Within r2SCAN molecular dynamics, the recoil ejection of WCl from the surface of initially clean W(110) surface with Cl at a coverage of 3.5 × 10¹⁴ cm⁻² (WCl kicked as a unit along the outward surface normal, shared ligands included, bound by 10 W-W and 2 Cl-W bonds, W 1.91 Å below the topmost atom, 0.85 nm² supercell, T = 0 K, one 12.74 eV recoil trajectory) is found to have a local moment μ(WCl) (within atomic spheres, t = 159.84 fs) of 3.64 μ_B, a local moment μ(WCl) (within atomic spheres, t = 208.24 fs) of 3.92 μ_B and a local moment μ(WCl) (within atomic spheres, t = 261.83 fs) of 3.85 μ_B.